Ag2Al5(11-20) (space group R-3m, rhombohedral) (d_slab = 5.7 Å) was studied in DFT-r2SCAN (remark: doubtful: the cells may differ in a second way, such as a distortion that only some of them made, so their differences needn't come from the stated change), where its N(E) within ~0.2 eV of EF equals 0.382 states/eV per atom.
Within DFT (LDA), the (100) surface of WMoSi4 (space group Cmmm) (4.5 Å film) is found to have a N(E) within ~0.2 eV of EF of 0.750 states/eV per atom.
Within DFT-PBE, WMo(010) (space group Cmmm, orthorhombic) (d_slab = 9.0 Å) is found to have a N(E) within ~0.2 eV of EF of 0.876 states/eV per atom.
Within DFT-r2SCAN, the (101) surface of ε-TiH2 (space group I4/mmm) (5.1 Å film) is found to have a N(E) within ~0.2 eV of EF of 0.601 states/eV per atom.
The (111) surface of W3Ni (space group Pm-3m) (4.5 Å film) was studied in optB88-vdW, where its N(E) within ~0.2 eV of EF equals 1.119 states/eV per atom.
TiNbSi4 (space group Amm2) was studied in DFT-PBE, where its N(E) within ~0.2 eV of EF equals 0.409 states/eV per atom.
Re3Ir(100) (space group I4/mmm, tetragonal) (d_slab = 7.7 Å) was studied in DFT-PBE, where its N(E) within ~0.2 eV of EF equals 1.008 states/eV per atom.
Within DFT (LDA), MgCuAl2 (space group Cmcm) is found to have a N(E) within ~0.2 eV of EF of 0.282 states/eV per atom.
Within rSCAN, PbTi3(0001) (space group P6_3/mmc, hexagonal) (d_slab = 7.0 Å) is found to have a N(E) within ~0.2 eV of EF of 1.829 states/eV per atom.
Within DFT-PBE, RuCoNiSi6(100) (space group Imm2, orthorhombic) (d_slab = 7.6 Å) is found to have a N(E) within ~0.2 eV of EF of 0.496 states/eV per atom.
The (11-20) surface of InBP2 (space group P3m1) (5.5 Å film) was studied in DFT-PBE, where its N(E) within ~0.2 eV of EF equals 0.315 states/eV per atom.
A freestanding sheet of MoReS4 (space group C2/m, monoclinic) (1 ML) was studied in DFT (LDA), where its N(E) within ~0.2 eV of EF equals 0.507 states/eV per atom.